Relaxed structures from a DFT study of the Se vacancy at the Zn core of the 30° Shockley partial in ZnSe (F-43m)

They can include metastable forms and reference structures, such as a clean host or a free molecule. Learned potentials proposed many of the starting structures, and made any amorphous part.

The defect in the dipole's cell (Se287Zn288), relaxed in r2SCAN:
575
Lattice="21.4935 -19.6491 0.9503 20.2659 19.6491 -1.1305 0 0 16.0278" pbc="T T T"
Se 11.008 9.368 -0.531
Zn 27.241 10.269 -0.518
Se 27.238 12.695 -0.478
Se 15.692 6.11 -0.377
Se 22.668 6.135 -0.352
Zn 24.959 6.983 -0.413
Se 17.988 9.384 -0.368
Se 24.94 9.42 -0.426
Zn 13.332 10.178 -0.426
Zn 20.302 10.211 -0.369
Se 13.351 12.653 -0.413
Zn 22.627 13.502 -0.378
Zn 22.728 3.69 -0.278
Zn 18.003 6.926 -0.345
Se 20.31 12.663 -0.341
Zn 15.681 13.464 -0.342
Se 22.655 15.948 -0.309
Zn 18.043 16.756 -0.256
Zn 20.619 0.409 -0.096
Zn 13.696 0.386 -0.039
Zn 27.499 0.481 -0.037
Se 16.175 -3.69 0.143
Zn 18.462 -2.864 0.079
Zn 25.487 -2.881 0.196
Se 13.927 -6.962 0.331
Zn 11.548 -2.864 0.287
Zn 30.194 -6.621 0.39
Zn 9.293 -6.142 0.545
Se 9.273 -3.728 0.617
Se 37.195 -3.723 0.687
Zn 31.97 -3.028 0.79
Zn 4.716 -2.852 0.753
Se 39.671 -0.431 0.819
Se 32.736 -0.453 0.897
Se 4.798 -0.403 0.858
Zn 37.39 0.404 0.876
Zn 9.389 0.274 1.048
Zn 2.532 0.424 0.958
Se 37.574 2.858 1.069
Zn 5.119 3.667 1.196
Zn 33.093 3.816 1.216
Se 33.074 6.23 1.277
Zn 30.759 0.731 1.39
Se 9.818 2.757 1.366
Se 30.758 3.088 1.449
Zn 7.518 6.88 1.4
Se 12.167 6.037 1.536
Zn 28.416 7.042 1.46
Se 28.411 9.464 1.473
Zn 26.083 13.516 1.539
Zn 12.174 3.527 1.587
Se 26.136 6.166 1.585
Zn 14.48 6.879 1.615
Se 14.492 9.358 1.583
Se 21.466 9.397 1.632
Zn 16.812 10.183 1.633
Zn 23.772 10.234 1.585
Se 23.771 12.675 1.617
Se 16.959 2.85 1.719
Se 23.909 2.86 1.729
Zn 19.253 3.67 1.737
Zn 26.171 3.733 1.653
Se 19.188 6.124 1.664
Zn 21.49 6.949 1.651
Se 16.833 12.647 1.66
Zn 19.156 13.477 1.668
Se 19.193 15.934 1.736
Zn 21.524 16.775 1.708
Zn 29.669 -2.997 1.752
Se 28.779 -0.466 1.86
Se 21.802 -0.419 1.917
Zn 17.151 0.399 1.906
Zn 24.081 0.415 1.892
Se 26.93 -3.628 2.048
Se 14.885 -0.426 1.966
Se 24.247 -16.77 2.112
Zn 19.633 -15.947 2.142
Se 19.655 -3.677 2.088
Zn 14.98 -2.869 2.135
Zn 21.958 -2.873 2.074
Se 19.704 -13.493 2.213
Se 26.658 -13.51 2.225
Zn 22.029 -12.668 2.193
Se 22.055 -10.207 2.21
Zn 24.377 -9.393 2.23
Se 17.399 -6.942 2.227
Se 24.395 -6.925 2.182
Zn 19.703 -6.126 2.175
Zn 26.698 -6.06 2.248
Zn 15.132 -12.632 2.299
Se 29.021 -10.273 2.316
Se 15.114 -10.202 2.331
Zn 17.424 -9.383 2.25
Zn 12.755 -6.132 2.336
Se 12.71 -3.714 2.285
Zn 31.355 -9.501 2.434
Se 31.392 -6.997 2.423
Zn 10.463 -9.379 2.485
Se 10.45 -6.958 2.532
Zn 33.734 -6.132 2.539
Se 33.702 -3.684 2.587
Zn 8.13 -2.824 2.631
Se 5.823 -3.706 2.74
Zn 36.045 -2.907 2.693
Zn 40.846 0.415 2.828
Se 36.214 -0.437 2.866
Zn 6.01 0.364 2.868
Zn 33.957 0.451 2.88
Se 8.222 -0.464 2.978
Se 1.367 -0.415 2.953
Zn 36.47 3.714 3.084
Se 6.26 2.837 3.199
Se 34.146 2.885 3.193
Zn 31.915 7.036 3.298
Zn 8.662 3.493 3.383
Se 8.672 6.024 3.407
Zn 29.554 3.842 3.47
Se 29.592 6.249 3.452
Zn 10.992 6.85 3.524
Se 11.016 9.341 3.492
Zn 27.24 10.269 3.489
Se 27.236 12.694 3.529
Se 13.435 2.796 3.63
Se 27.35 2.867 3.643
Se 15.688 6.104 3.628
Zn 24.959 6.981 3.592
Se 17.985 9.384 3.639
Se 24.938 9.419 3.582
Zn 13.335 10.173 3.581
Zn 20.299 10.212 3.638
Se 13.356 12.648 3.598
Zn 22.625 13.502 3.63
Zn 15.727 3.637 3.697
Zn 22.73 3.688 3.724
Se 22.668 6.134 3.654
Zn 17.998 6.924 3.66
Se 20.308 12.665 3.667
Zn 15.683 13.464 3.667
Se 22.655 15.949 3.701
Zn 27.545 0.424 3.818
Se 20.445 2.856 3.752
Zn 18.061 16.757 3.752
Se 11.442 -0.511 3.855
Se 18.334 -0.416 3.926
Se 25.287 -0.44 3.887
Zn 20.615 0.408 3.901
Zn 25.571 -2.904 3.992
Zn 13.652 0.322 3.973
Se 20.764 -16.779 4.136
Zn 23.101 -15.952 4.117
Se 16.168 -3.683 4.144
Se 23.213 -3.672 4.056
Zn 18.459 -2.863 4.078
Se 23.172 -13.49 4.191
Zn 18.569 -12.663 4.224
Zn 25.506 -12.688 4.222
Se 18.578 -10.213 4.247
Se 25.535 -10.217 4.233
Zn 20.893 -9.394 4.213
Se 20.885 -6.939 4.178
Se 27.878 -6.944 4.242
Zn 16.22 -6.122 4.23
Zn 23.196 -6.127 4.171
Se 30.252 -3.639 4.241
Se 16.25 -13.491 4.289
Zn 13.948 -9.384 4.343
Zn 27.862 -9.423 4.301
Se 13.923 -6.956 4.333
Zn 11.563 -2.843 4.326
Zn 30.186 -6.1 4.379
Se 11.631 -10.191 4.472
Zn 9.287 -6.128 4.556
Se 9.27 -3.72 4.615
Zn 32.581 -2.977 4.634
Se 37.218 -3.721 4.688
Zn 4.716 -2.853 4.765
Se 39.68 -0.429 4.822
Se 4.798 -0.404 4.881
Se 32.783 -0.444 4.89
Zn 37.401 0.411 4.872
Zn 2.533 0.424 4.969
Se 37.578 2.861 5.075
Zn 5.107 3.674 5.188
Zn 33.084 3.797 5.213
Se 33.069 6.214 5.282
Zn 30.762 0.661 5.401
Se 9.898 2.763 5.439
Zn 7.512 6.901 5.374
Se 30.757 3.03 5.451
Se 12.188 6.078 5.549
Zn 28.411 7.041 5.466
Se 28.408 9.461 5.48
Zn 26.089 13.522 5.545
Zn 12.208 3.595 5.588
Zn 26.173 3.715 5.635
Se 26.136 6.153 5.585
Zn 14.502 6.898 5.622
Se 14.5 9.371 5.596
Se 21.465 9.401 5.639
Zn 16.819 10.19 5.642
Zn 23.772 10.24 5.59
Se 23.773 12.682 5.625
Se 23.91 2.848 5.727
Se 16.953 2.851 5.722
Zn 19.248 3.671 5.739
Se 19.185 6.125 5.671
Zn 21.488 6.951 5.655
Se 16.835 12.653 5.671
Zn 19.158 13.48 5.678
Zn 21.525 16.777 5.719
Zn 10.273 0.274 5.766
Se 19.196 15.936 5.751
Se 21.806 -0.423 5.91
Se 28.717 -0.415 5.899
Zn 17.15 0.402 5.915
Zn 24.089 0.4 5.869
Zn 21.974 -2.874 6.036
Se 14.886 -0.43 5.982
Se 24.241 -16.769 6.118
Zn 19.637 -15.948 6.148
Se 19.664 -3.679 6.078
Se 26.662 -3.681 6.108
Zn 14.987 -2.869 6.149
Se 19.704 -13.495 6.22
Se 26.656 -13.504 6.225
Zn 22.028 -12.675 6.199
Se 22.048 -10.216 6.217
Zn 24.369 -9.409 6.231
Se 17.396 -6.944 6.228
Se 24.366 -6.946 6.188
Zn 26.687 -6.152 6.228
Zn 19.701 -6.127 6.174
Zn 28.982 -2.9 6.153
Zn 15.126 -12.639 6.302
Se 29.02 -10.26 6.311
Se 15.11 -10.207 6.335
Zn 17.421 -9.386 6.254
Zn 12.756 -6.147 6.349
Se 12.72 -3.729 6.301
Zn 31.342 -9.46 6.421
Se 31.367 -6.973 6.375
Zn 10.462 -9.384 6.491
Se 10.449 -6.964 6.535
Zn 33.699 -6.188 6.553
Se 33.757 -3.713 6.651
Zn 8.16 -2.856 6.651
Zn 36.1 -2.907 6.709
Se 5.836 -3.695 6.75
Zn 40.846 0.416 6.835
Se 8.211 -0.437 6.906
Se 36.237 -0.438 6.872
Zn 5.976 0.439 6.878
Zn 33.991 0.456 6.892
Se 1.364 -0.414 6.961
Zn 36.474 3.715 7.09
Se 6.272 2.881 7.196
Se 34.149 2.885 7.197
Zn 31.913 7.031 7.302
Zn 8.671 3.613 7.369
Se 8.666 6.096 7.399
Zn 29.56 3.83 7.464
Se 29.593 6.238 7.453
Zn 11.001 6.875 7.536
Se 11.011 9.367 7.489
Zn 27.239 10.27 7.495
Se 27.237 12.695 7.535
Se 13.448 2.825 7.638
Se 15.692 6.112 7.641
Zn 24.957 6.981 7.587
Se 24.938 9.419 7.584
Zn 13.333 10.175 7.594
Zn 20.299 10.213 7.647
Se 13.354 12.65 7.616
Zn 22.624 13.503 7.639
Se 27.338 2.893 7.655
Zn 15.75 3.648 7.712
Zn 22.728 3.684 7.719
Se 22.668 6.131 7.656
Zn 18.002 6.928 7.671
Se 17.985 9.387 7.651
Se 20.305 12.666 7.679
Zn 15.684 13.46 7.678
Se 22.649 15.95 7.714
Se 20.443 2.853 7.752
Zn 18.067 16.756 7.77
Se 11.452 -0.465 7.936
Se 18.339 -0.42 7.927
Se 25.253 -0.424 7.907
Zn 20.618 0.405 7.897
Zn 27.495 0.467 7.859
Zn 13.696 0.385 7.976
Se 20.764 -16.778 8.145
Zn 23.102 -15.953 8.128
Se 16.175 -3.692 8.149
Se 23.128 -3.685 8.079
Zn 18.462 -2.867 8.07
Zn 25.432 -2.881 8.073
Se 23.174 -13.492 8.199
Zn 18.565 -12.666 8.23
Zn 25.51 -12.695 8.23
Se 25.532 -10.224 8.24
Zn 20.884 -9.402 8.218
Se 27.872 -6.954 8.25
Se 20.866 -6.948 8.184
Zn 16.222 -6.13 8.234
Zn 23.176 -6.143 8.175
Se 30.218 -3.635 8.224
Se 16.246 -13.492 8.295
Se 18.57 -10.218 8.253
Zn 13.948 -9.393 8.35
Zn 27.863 -9.441 8.307
Se 13.925 -6.966 8.343
Zn 30.193 -6.138 8.345
Zn 11.548 -2.865 8.302
Se 11.63 -10.196 8.478
Zn 9.292 -6.142 8.559
Se 9.273 -3.728 8.631
Zn 32.56 -2.915 8.631
Se 37.224 -3.724 8.719
Zn 4.712 -2.852 8.771
Se 39.684 -0.43 8.833
Se 4.798 -0.403 8.874
Se 32.773 -0.419 8.889
Zn 37.41 0.413 8.887
Zn 2.531 0.424 8.975
Zn 9.389 0.275 9.063
Se 37.576 2.862 9.084
Zn 5.118 3.668 9.21
Zn 33.085 3.797 9.22
Se 33.067 6.212 9.288
Zn 30.743 0.673 9.404
Se 9.818 2.757 9.38
Zn 7.518 6.882 9.41
Se 30.753 3.037 9.458
Zn 28.415 7.041 9.467
Se 28.41 9.462 9.484
Zn 12.174 3.527 9.603
Zn 26.154 3.745 9.64
Se 12.169 6.038 9.552
Se 26.132 6.174 9.59
Zn 14.481 6.883 9.633
Se 14.49 9.363 9.608
Se 21.467 9.394 9.645
Zn 23.773 10.232 9.597
Se 23.771 12.673 9.63
Zn 26.083 13.516 9.553
Se 16.961 2.846 9.732
Se 23.899 2.862 9.736
Zn 19.256 3.666 9.748
Se 19.19 6.12 9.677
Zn 21.492 6.946 9.661
Zn 16.81 10.186 9.653
Se 16.825 12.652 9.688
Zn 19.15 13.478 9.689
Zn 21.515 16.774 9.734
Se 19.179 15.935 9.778
Se 21.785 -0.42 9.922
Se 28.7 -0.403 9.909
Zn 17.155 0.395 9.917
Zn 24.057 0.419 9.885
Se 14.887 -0.429 9.979
Se 24.246 -16.77 10.127
Se 19.625 -3.687 10.093
Se 26.63 -3.675 10.121
Zn 14.984 -2.871 10.145
Zn 21.914 -2.87 10.056
Zn 28.951 -2.892 10.135
Zn 19.636 -15.95 10.157
Se 19.7 -13.497 10.226
Se 26.658 -13.51 10.238
Zn 22.025 -12.678 10.204
Se 22.042 -10.219 10.223
Zn 24.363 -9.417 10.233
Se 24.351 -6.95 10.193
Se 17.388 -6.95 10.239
Zn 26.662 -6.152 10.214
Zn 19.692 -6.135 10.184
Zn 15.125 -12.642 10.311
Se 29.02 -10.273 10.324
Se 15.106 -10.211 10.344
Zn 17.417 -9.391 10.262
Zn 12.755 -6.133 10.348
Se 12.712 -3.715 10.297
Zn 31.336 -9.453 10.42
Se 31.351 -6.957 10.38
Zn 10.463 -9.38 10.497
Se 10.45 -6.96 10.545
Zn 33.689 -6.18 10.562
Zn 8.131 -2.823 10.645
Se 33.711 -3.7 10.658
Zn 36.072 -2.91 10.724
Se 5.823 -3.706 10.755
Se 36.23 -0.44 10.876
Zn 6.011 0.363 10.883
Zn 40.844 0.412 10.85
Zn 33.992 0.464 10.911
Se 8.222 -0.464 10.994
Se 1.365 -0.416 10.971
Zn 36.473 3.713 11.101
Se 6.26 2.838 11.213
Se 34.145 2.89 11.207
Zn 31.916 7.033 11.309
Zn 8.663 3.493 11.396
Se 8.672 6.026 11.419
Zn 29.561 3.841 11.474
Se 29.593 6.247 11.46
Zn 10.989 6.86 11.532
Se 11.007 9.358 11.482
Zn 27.24 10.269 11.5
Se 27.238 12.694 11.541
Se 13.438 2.795 11.644
Se 15.691 6.101 11.642
Zn 24.958 6.982 11.604
Se 24.939 9.419 11.594
Zn 13.327 10.185 11.602
Se 13.33 12.666 11.633
Zn 22.627 13.499 11.644
Se 27.326 2.932 11.655
Zn 15.731 3.634 11.711
Zn 22.728 3.688 11.738
Se 22.668 6.133 11.667
Zn 18.002 6.92 11.674
Se 17.988 9.38 11.654
Zn 20.302 10.208 11.651
Se 20.31 12.661 11.682
Zn 15.665 13.471 11.688
Se 22.656 15.946 11.719
Zn 27.453 0.523 11.839
Se 20.445 2.853 11.766
Zn 18.015 16.753 11.79
Se 11.445 -0.511 11.868
Se 18.333 -0.419 11.941
Se 25.234 -0.418 11.912
Zn 20.613 0.405 11.92
Zn 13.655 0.32 11.987
Zn 23.099 -15.957 12.133
Se 23.082 -3.693 12.083
Zn 18.455 -2.866 12.097
Zn 25.358 -2.877 12.065
Se 20.761 -16.782 12.154
Se 23.168 -13.496 12.206
Zn 18.564 -12.669 12.238
Zn 25.501 -12.698 12.234
Se 25.523 -10.226 12.245
Zn 20.881 -9.407 12.226
Se 20.862 -6.953 12.194
Se 27.848 -6.966 12.236
Zn 23.171 -6.152 12.189
Zn 16.219 -6.125 12.245
Se 16.165 -3.686 12.16
Se 30.21 -3.636 12.213
Se 16.245 -13.494 12.304
Se 18.568 -10.221 12.261
Zn 27.854 -9.456 12.307
Se 13.921 -6.958 12.347
Zn 30.146 -6.152 12.342
Zn 11.567 -2.844 12.339
Zn 13.947 -9.387 12.357
Se 11.631 -10.194 12.484
Zn 9.289 -6.128 12.569
Se 9.273 -3.72 12.628
Zn 32.577 -2.91 12.689
Se 37.15 -3.715 12.762
Zn 4.716 -2.853 12.779
Se 39.666 -0.433 12.842
Se 4.797 -0.404 12.896
Se 32.785 -0.417 12.902
Zn 37.388 0.405 12.906
Zn 2.531 0.422 12.986
Se 37.571 2.856 13.095
Zn 5.107 3.671 13.202
Zn 33.083 3.8 13.234
Se 33.068 6.215 13.297
Zn 30.765 0.683 13.383
Zn 7.511 6.892 13.388
Se 9.899 2.764 13.451
Se 30.749 3.045 13.466
Zn 28.413 7.045 13.476
Se 28.409 9.464 13.492
Zn 12.208 3.597 13.599
Se 12.187 6.082 13.556
Se 26.134 6.169 13.605
Zn 14.503 6.898 13.633
Se 14.499 9.372 13.606
Zn 23.775 10.237 13.605
Se 23.777 12.679 13.638
Zn 26.091 13.521 13.558
Zn 28.609 -2.682 13.652
Se 16.955 2.849 13.737
Zn 26.159 3.736 13.675
Se 19.188 6.122 13.685
Zn 21.491 6.949 13.671
Se 21.469 9.398 13.652
Zn 16.819 10.189 13.654
Se 16.833 12.651 13.68
Zn 19.156 13.476 13.69
Zn 21.518 16.776 13.731
Zn 10.274 0.274 13.778
Se 23.903 2.858 13.752
Zn 19.251 3.668 13.757
Se 19.188 15.932 13.764
Se 21.797 -0.419 13.94
Se 28.665 -0.297 13.891
Zn 17.153 0.4 13.933
Zn 24.073 0.415 13.919
Se 14.888 -0.431 13.998
Se 24.24 -16.771 14.134
Se 19.645 -3.681 14.111
Se 26.537 -3.7 14.119
Zn 21.944 -2.867 14.105
Zn 19.631 -15.952 14.165
Se 19.699 -13.499 14.234
Se 26.654 -13.507 14.24
Zn 22.024 -12.68 14.213
Se 22.04 -10.22 14.231
Zn 24.36 -9.419 14.243
Se 24.354 -6.951 14.207
Se 17.393 -6.946 14.246
Zn 26.676 -6.186 14.212
Zn 19.697 -6.13 14.198
Zn 14.99 -2.87 14.167
Zn 15.126 -12.638 14.319
Se 29.015 -10.264 14.326
Zn 17.419 -9.388 14.271
Se 12.722 -3.728 14.316
Se 15.108 -10.207 14.35
Zn 31.345 -9.481 14.415
Se 31.353 -6.958 14.363
Zn 12.758 -6.147 14.364
Zn 10.463 -9.383 14.504
Se 10.45 -6.963 14.549
Zn 33.69 -6.122 14.584
Zn 8.163 -2.856 14.663
Se 5.84 -3.696 14.762
Se 33.525 -3.673 14.796
Zn 35.935 -2.916 14.776
Se 8.212 -0.437 14.918
Se 36.201 -0.446 14.892
Zn 5.978 0.438 14.891
Zn 40.837 0.413 14.853
Se 1.357 -0.415 14.976
Zn 33.96 0.454 14.988
Zn 36.467 3.716 15.109
Se 6.273 2.881 15.21
Se 34.141 2.892 15.22
Zn 31.916 7.037 15.318
Zn 8.672 3.611 15.383
Se 8.666 6.095 15.414
Zn 29.555 3.848 15.491
Se 29.592 6.253 15.465
Zn 11.002 6.871 15.546
Se 13.447 2.826 15.649
Se 27.34 2.898 15.677
Zn 15.75 3.647 15.724
Se 20.444 2.856 15.773
Se 11.452 -0.465 15.949
Se 18.34 -0.417 15.949
Se 25.266 -0.428 15.935
Zn 23.098 -15.955 16.143
Se 23.165 -3.673 16.114
Se 20.761 -16.781 16.16
Se 23.169 -13.495 16.214
Zn 18.566 -12.663 16.246
Zn 25.505 -12.705 16.246
Zn 20.889 -9.396 16.237
Se 20.878 -6.942 16.203
Zn 23.188 -6.13 16.212
Se 16.248 -13.49 16.311
Se 18.575 -10.214 16.269
Se 25.518 -10.232 16.256
Zn 27.845 -9.478 16.327
Se 27.833 -6.968 16.27
Zn 16.224 -6.128 16.253
Zn 13.95 -9.389 16.366
Se 11.631 -10.191 16.492
